Calculations on MoO2Cl2 adsorbed on a full inhibitor layer of dichlorodimethylsilane (bound by SiMe2Cl2 + H* → SiC2H6Cl* + HCl; 2.6 per nm²) on a-Si₃N₄ with 4.3 NH₂/nm² and 4.3 NH/nm² (1.16 nm² cell) with r²SCAN+rVV10 (remark: one patch of a glass that a learned potential made; the slab has a lower form) yield a d_min(Cl_molecule–H_surface) of 2.48 angstrom, a d_min(Mo_molecule–N_surface) of 2.24 angstrom, a height of the precursor's Mo relative to the undisturbed layer's topmost non-H atom of -0.7 angstrom and a Bader charge of the adsorbate of -0.24 e.
Calculations on interstitial F at the asymmetric 52.2° grain boundary (3 -4 0)/(2 -11 10) (Σ75) in fcc Cu (site ranked 1 of 62 from the most stable by a learned potential, 1.04 solute atoms per nm²) with r2SCAN meta-GGA (remark: not checked against measurements) yield an energy of segregation from the most favorable bulk Cu site (negative for exothermic segregation) of -1.32 eV.
With rev-vdW-DF2, we obtain for the decomposition of SiH₂I₂* into SiHI₂* and H* over Ni/Si-terminated NiSi(010) (lattice constants ordered b < a < c) a Si-H bond length in the transition state (breaking bond) of 2.09 angstrom, a magnitude of the TS imaginary frequency with the slab atoms held fixed of 416 cm^-1, a net charge on the adsorbate at the saddle point (Bader partitioning) of -0.10 e and a ZPE correction to the forward barrier of -0.05 eV.
With r²SCAN with semicore states, we obtain for an O atom (bonded to 3 In and 1 Zn at 1.99 to 2.23 Å) in amorphous In-Ga-Zn-O (In:Ga:Zn = 10:1:1) (defect-free, quenched sample 4) (remark: such values missed their lab check; a learned potential made the glass) a C_Q (e²qQ/h) of ¹⁷O of -2.80 MHz.
With detailed balance with unit sticking on r²SCAN+rVV10//rev-vdW-DF2, we obtain for CH₄(ads) on RhAl(110) with Al/Rh termination (remark: the same calculation in rev-vdW-DF2 missed its lab check on binding energies) a log10(kd/s⁻¹) for desorption at 200 °C of 11.1, a log10(kd/s⁻¹) for desorption at 300 °C of 11.2 and a log10(kd/s⁻¹) for desorption at 400 °C of 11.2.
With DFT (PBEsol), we obtain for Al/Ta co-substituted Pca2₁ ZrO₂ (Al on 3.12% of cation sites, Ta on 3.12% of cation sites) (stress-free, one quasi-random Zr30AlTaO64 cell, uniform polarization reversal with the polar and spacer layers swapping roles) (remark: not checked against measurements) a total energy change on polarization reversal with the dopant configuration frozen of -1.9 meV per formula unit and a half the switched polarization along c of 51.6 μC/cm².
Calculations on the aqueous conversion of [Al(C2H3O2)2(H2O)4]⁺ (octahedral, singlet, ligand bound by 2 carboxyl O) to [Al(C2H3O2)2(H2O)3]⁺ (octahedral, singlet, ligand bound by 3 carboxyl O) (balanced by liquid water; ligand, in any protonation state: acetate) with LC-ωPBE-D3(BJ)/SMD//B3LYP-D4 with no outer waters (remark: not checked against measurements) yield a standard Gibbs energy change (ΔG°, 25 °C) of 5.2 kJ mol⁻¹.
With HSE06 ΔSCF on r²SCAN+rVV10 geometries, we obtain for a surface Si atom (bonded to H and 2 Si, and to C of the adsorbate; 0.1 Å above the adsorbate-free surface's top heavy atom) beside reacted GaMe3 (split into C2H6Ga (on Si) and CH3 (on Si)) on (2×1)-reconstructed Si(100) surface with each dimer atom capped by one H (coverage 0.85 per nm²) (remark: its lab check passed, but had no case like this; other products may be lower) a binding energy Eb of the silicon 2p3/2 level with respect to the vacuum level of the surface without adsorbates (calibrated to one measured line) of 104.44 eV and a silicon 2p3/2 core-electron binding energy shift (ΔCEBE) from the same level in the substrate of 0.53 eV.
With r²SCAN+rVV10//rev-vdW-DF2, we obtain for cyclo[CH(SiI3)CHCHCHCH] adsorbed on Si-terminated C49-TiSi2(021) (axes a < c < b) (remark: the same calculation in rev-vdW-DF2 missed its lab check on binding energies) a free energy of adsorption with harmonic vibrational contributions at 200 °C and 10 Pa of 0.06 eV, a free energy of adsorption with harmonic vibrational contributions at 300 °C and 10 Pa of 0.38 eV and a free energy of adsorption with harmonic vibrational contributions at 400 °C and 10 Pa of 0.71 eV.
Calculations on gaseous Ta(O)H (name: hydridooxotantalum) with B2GP-PLYP-D3(BJ)//ωB97X-D3(BJ) (remark: not checked against measurements; a ground state's spin is unsure; spin-contaminated) yield a vertical electron affinity (VEA) of 1.16 eV and an adiabatic electron affinity of 1.21 eV.
With LAK on r²SCAN geometries, we obtain for an In atom (neighbours O at 2.11, 2.14 and 2.37 Å; nearest metal In at 3.15 Å; 2.69 Å from the defect) with the most spin in its sphere at an O vacancy holding one H (charge 0; as H on metal; the missing O was bonded to 2 In and 1 Ga; nearest metals Ga at 1.6 Å, In at 2.2 Å, In at 2.7 Å, Ga at 3.1 Å and Ga at 3.4 Å) in amorphous InGaO_x (In/Ga = 1/2) (remark: a learned potential made the glass; this form is never the stable one in HSE06) a s-orbital spin population in the atom's PAW sphere of 0.281 electrons, an atomic p spin population (PAW sphere) of 0.055 electrons and a d-projected spin population within the atomic PAW sphere of -0.010 electrons.
Calculations on NiAl(110) surface (CsCl prototype) with one silicon adatom per simulation cell (93 Å² surface cell) with r2SCAN meta-GGA yield a mean Al–Si bond distance across the interface between added atoms and substrate of 2.67 angstrom and a mean Ni–Si bond distance across the interface between added atoms and substrate of 2.24 angstrom.
With r²SCAN on r²SCAN+rVV10 geometries, we obtain for a surface Ta atom (bonded to 5 N, and to F of the adsorbate; 0.5 Å below the adsorbate-free surface's top heavy atom; one of 4 alike) beside reacted SF6 (split into F2S (on Ta) and 4 × F (on Ta)) on distorted cubic TaN(100) without adsorbates (coverage 0.65 per nm²) (remark: the thin slab distorts; the surface is metastable, as it has a lower form; other products may be lower) an initial-state Bader charge of Ta (no core hole) of 2.18 e, a Bader charge on core-ionised Ta, counting the hole's positive charge of 1.70 e and a full span of initial-state Ta 4f7/2 XPS shifts within the set of like atoms (highest − lowest) of 0.32 eV.
Calculations on an O vacancy holding one H (charge 0; as H on metal; the missing O was bonded to 2 Ga and 1 Zn; nearest metals Ga at 1.9 Å, Ga at 1.9 Å, Zn at 2.0 Å, Ga at 3.6 Å and Ga at 3.6 Å) in amorphous GaZnO_x (Ga/Zn = 1/1) with HSE06 hybrid DFT (remark: not checked against measurements; a learned potential made the glass; it may ionize in a larger cell) yield an energy relative to the average of the two neighboring charge states (positive if this form is never stable) of 0.52 eV.
Calculations on [Ga(CHN₄)(H₂O)₅]2+ (solvent: water) (octahedral, singlet, ligand bound by 1 ring N; ligand, in any protonation state: tetrazolate) with ωB97M-V/SMD//B3LYP-D4 with no outer waters yield an IAO-derived charge on the gallium atom of 1.38 e, an intrinsic atomic orbital charge on the tetrazolate ligand of -0.58 e, an average IAO charge per water ligand of 0.24 e and an intrinsic atomic orbital (IAO) charge of the most positive hydrogen of 0.457 e.
Calculations on the gas-phase reaction InCl2(NHtBu) → InCl2(NH2) + Me2C=CH2 with transition-state theory on PBE0-D3(BJ) (remark: not checked against measurements) yield a log10 of the high-pressure-limit unimolecular rate constant k∞ in s⁻¹ at 200 °C of -14.9, a log10 of the high-pressure-limit unimolecular rate constant k∞ in s⁻¹ at 300 °C of -9.9 and a log10 of the high-pressure-limit unimolecular rate constant k∞ in s⁻¹ at 400 °C of -6.4.